With r2SCAN meta-GGA, we obtain for a freestanding sheet of SnGeBi<sub>4</sub>Te<sub>8</sub> (in-plane ε<sub>xx</sub> = ε<sub>yy</sub> = +2.4%) (remark: doubtful) an orientationally averaged effective hole mass (harmonic average) of 0.698 m_e. With DFT (PBEsol), we obtain for CdZn<sub>3</sub>O<sub>4</sub> in No. 215 a compression modulus of 134 GPa. With revPBE+D3(BJ), we obtain for anti-CdCl2-type Cs<sub>2</sub>O (-2.25% equibiaxial strain in (0001), other strain components zero) a min. optical phonon freq. at Γ (imag. as negative) of 52.58 cm^-1. With GFN1-xTB (tight binding), we obtain for WMo<sub>3</sub>S<sub>4</sub>Se<sub>4</sub> in No. 156 ((0001) in-plane biaxial strain of +2%) (remark: doubtful: it relaxed to a cell whose proportions differ from the given one's by over 8%) a calculated band gap of 0.50 eV. With MACE-MPA-0 (machine-learned potential), we obtain for GeTiO4 in P-3m1 (+2.25% uniaxial strain along [11-20]) a volume per atom of 23.2 A^3/atom. With DFT (PBE), we obtain for cubic RbCdCl<sub>3</sub> a volumetric mass density of 3.454 g/cm3, a ⟨d<sub>NN</sub>⟩ of 2.853 Å, a lattice constant a of 5.269 Å and an average nearest-neighbor distance at the 12-coordinate Rb site of 3.726 Å. With DFT (PBE), we obtain for Ni4ZnO5 in Immm (+3% biaxial strain in the (001) plane) (remark: doubtful) a net magnetization of 0.78 Bohr magnetons per atom. With PET-OMat-S (machine-learned potential), we obtain for InGaAsSb in No. 25 ((100) in-plane biaxial strain of +0.8%) a strain energy E<sub>s</sub> of 1.087 meV/atom and a half-trace of the in-plane stress tensor (compression negative) of 0.719 GPa. With DFT (PBE), we obtain for CrTiCN in Pmmm (-1.2% biaxial strain in the (001) plane) a DOS within ~0.4 eV of E<sub>F</sub> of 0.197 states/eV per atom, a largest single-site spin moment (m<sub>max</sub>) of 2.257 μB, a strain energy E<sub>s</sub> of 5.543 meV/atom and a half-trace of the in-plane stress tensor (compression negative) of -7.857 GPa. Calculations on a freestanding sheet of AuCuO<sub>4</sub>Cl<sub>2</sub> with DFT (PBE) yield a conduction-band effective mass of 1.35 m_e. Calculations on Zr<sub>2</sub>FeBiTe<sub>2</sub> in No. 115 ((001) in-plane biaxial strain of +1.5%) with MACE-MPA-0 (machine-learned potential) yield a volume per atom of 23.3 A^3/atom. With PET-OMat-S (machine-learned potential), we obtain for RuNiPt<sub>2</sub> in No. 123 a volume per atom of 14.0 A^3/atom. With GFN1-xTB (tight binding), we obtain for B<sub>2</sub>NP in No. 187 (remark: doubtful: it relaxed to a cell whose proportions differ from the given one's by over 8%) an elastic constant C<sub>44</sub> of 3.61 GPa. Calculations on NbSiC<sub>2</sub> in No. 186 with optB88-vdW (remark: doubtful: it includes the strain energy of another functional's geometry) yield a ΔH<sub>f</sub> of 0.06 eV atom⁻¹. With LDA+SOC, we obtain for SiGa in No. 194 (remark: doubtful: it includes the strain energy of another functional's geometry) a ΔH<sub>f</sub> of 0.29 eV atom⁻¹. Calculations on Mg3SiGe2N6 in P31m (P31m order with 33% unlike pairs) with DFT (PBEsol) yield a volume per atom of 11.6 A^3/atom. With r2SCAN meta-GGA, we obtain for SnGeSe4 in Cmmm (remark: doubtful: it includes the strain energy of another functional's geometry) a ΔH<sub>f</sub> of -0.05 eV atom⁻¹. With PET-MAD-S 1.6 (machine-learned potential), we obtain for MgZnSe<sub>2</sub> in No. 156 ((0001) in-plane biaxial strain of -0.8%) a strain energy E<sub>s</sub> of 0.983 meV/atom and a half-trace of the in-plane stress tensor (compression negative) of -0.811 GPa. With DFT (PBE), we obtain for Na2IrO3 in C2/m (-4.5% biaxial strain in the (001) plane, other dimensions held) a ⟨d<sub>NN</sub>⟩ of 2.109 Å, a distance from sodium to the closest atom in its first coordination shell of 2.217 Å and a longest Na–neighbour distance in the first coordination sphere of 2.404 Å. Calculations on Ru<sub>2</sub>RhCo in No. 10 with rVV10 yield a ΔH<sub>f</sub> of 0.14 eV atom⁻¹. With DFT (PBE), we obtain for Zr<sub>2</sub>NbO<sub>6</sub> in No. 164 ((0001) in-plane biaxial strain of +3%) a lattice constant a of 3.689 Å, a unit-cell parameter c of 8.445 Å, a volumetric mass density of 6.195 g/cm3, a ⟨d<sub>NN</sub>⟩ of 2.151 Å, a distance from niobium to the closest atom in its first coordination shell of 2.104 Å and a longest Nb–neighbour distance in the first coordination sphere of 2.214 Å. With PW91, we obtain for rock-salt YBi in No. 225 a DOS within ~0.2 eV of E<sub>F</sub> of 0.149 states/eV per atom. Calculations on half-Heusler TiCoSb in F-43m (+2.4% uniaxial strain along [110]) with DFT (PBEsol) yield a static dielectric constant of 31.1. With DFT-LDA, we obtain for HfSn2SiO8 in Cmm2 (-1.5% uniaxial strain along [010]) an orientationally averaged effective hole mass (harmonic average) of 1.661 m_e. Calculations on LaPb<sub>3</sub> in No. 221 with DFT (PBE) yield a DOS within ~0.2 eV of E<sub>F</sub> of 0.686 states/eV per atom. With LAK, we obtain for B20 PtAl in P213 (at 8 GPa) (remark: doubtful) a DOS within ~0.2 eV of E<sub>F</sub> of 0.141 states/eV per atom. With PBE+D3(BJ), we obtain for monoclinic VPtSe₄ in P2/m a lattice constant a of 5.359 Å, a b lattice parameter of 3.569 Å, a unit-cell parameter c of 6.287 Å, a volumetric mass density of 7.759 g/cm3, a ⟨d<sub>NN</sub>⟩ of 2.505 Å and an angle between the a and c axes of the conventional cell of 90.18 °. Calculations on Hf<sub>3</sub>TiO<sub>8</sub> in No. 215 with DFT (PBE) yield a volume per atom of 10.9 A^3/atom. Calculations on V<sub>4</sub>MoN<sub>5</sub> in No. 166 with GFN1-xTB (tight binding) (remark: doubtful: it relaxed to a cell whose proportions differ from the given one's by over 8%) yield a compression modulus of 181 GPa. With DFT (PBE), we obtain for a sheet of In6TeS2Se3 (remark: doubtful) a valence band maximum below the vacuum level of 5.87 eV. Calculations on TiO<sub>2</sub> in No. 154 (ε_[1-100] = -1.6%, uniaxial) with PET-MAD-S 1.6 (machine-learned potential) yield a strain energy E<sub>s</sub> of 0.731 meV/atom and a stress along the uniaxial loading direction (positive for tension) of -0.727 GPa. With r2SCAN meta-GGA, we obtain for BaCaF4 in P4/mmm (+2% biaxial strain in the (001) plane) a strain perpendicular to the (001) plane of -1.389 %.